DFT results

When an O atom (bonded to 3 In and 1 Zn; 3.25 Å from the defect) at an O vacancy (charge +2; the missing O was bonded to 1 In, 1 Ga and 1 Zn; nearest metals Ga at 1.7 Å, Zn at 2.4 Å, In at 2.9 Å, Zn at 3.1 Å and In at 3.6 Å) in a-InGaZnO4 obtained at a quenching rate of 270 K ps⁻¹ is calculated with LAK on r2SCAN geometries (remark: such values missed their lab check; a learned potential made the glass; the structure isn't a minimum in HSE06; the sign means little, as η is near 1), the ¹⁷O quadrupole coupling C_Q (eQV_zz/h) is 3.54 MHz.